Within DFT-PBE, TaVRe$_2$ (#10) is found to have a V-site bond length averaged over the 8 nearest neighbours of 2.697 Å.

VMoSe$_4$ (#11) was studied in PBE+D3(BJ), where its V-site bond length averaged over the 8 nearest neighbours equals 2.678 Å.

Within DFT-PBEsol, Pt$_4$VSi$_3$ (#6) is found to have a V-site bond length averaged over the 8 nearest neighbours of 2.713 Å.